Compound  Space group  Case  Functional  Result
tetragonal La$_2$Rh$_3$CuSi$_4$  P-4m2, no. 115  -  r²SCAN  plasma frequency ω$_p$ 4.17 eV; root-mean-square Fermi velocity 4.14 ×10⁵ m/s; λ × ρ$_0$ 12.6 ×10⁻¹⁶ Ω m²; smallest intraband plasma frequency 2.52 eV; maximum plasma frequency 4.78 eV; ρλ along the most favorable axis 9.70 ×10⁻¹⁶ Ω m²
monoclinic Ba$_3$TiMo$_2$O$_9$  C2, no. 5  -  r2SCAN+U  principal EFG component V$_{zz}$ at the Ti site 0.74 ×10²¹ V/m²; electric field gradient asymmetry η at the titanium nucleus 0.04; Ti quadrupolar coupling magnitude 4.45 MHz; frequency of the uppermost Ti NQR line 0.953 MHz; principal EFG component V$_{zz}$ at the Mo site -6.95 ×10²¹ V/m²; electric field gradient asymmetry η at the molybdenum nucleus 0.47
Zr2Ag3In3  Pmmm  -  r²SCAN  nearest-neighbour spacing d(Ag–Ag) 2.97 Å; d$_{NN}$(Ag–In) 3.00 Å; d$_{NN}$(Zr–In) 3.02 Å
triclinic IrNb$_9$S$_{20}$  P-1, no. 2  193Ir Mössbauer spectrum  r2SCAN+rVV10  isomeric shift of iridium referred to Ir metal -1.07 mm/s
cubic WBe$_{22}$  Fd-3m, no. 227  -  r²SCAN  plasma frequency ω$_p$ 3.82 eV; root-mean-square Fermi velocity 5.61 ×10⁵ m/s; λ × ρ$_0$ 19.8 ×10⁻¹⁶ Ω m²
Fr2Np3O8(TeO3)2  P-1  -  r2SCAN+U  maximum integrated spin magnetization within an atomic sphere 0.83 Bohr magnetons
trigonal TlYCdCl$_6$  P-31c, no. 163  -  HSE06  calculated min. direct gap 4.67 eV; calculated band gap with SOC 4.61 eV; calculated lowest direct energy gap with spin–orbit effects 4.61 eV
Y6GeP2Se3  C2/m  -  r²SCAN  ⟨V$_{Bader}$⟩(Y) 15.7 Å^3; ⟨V$_{Bader}$⟩(Ge) 33.5 Å^3; ⟨V$_{Bader}$⟩(P) 31.2 Å^3; ⟨V$_{Bader}$⟩(Se) 32.5 Å^3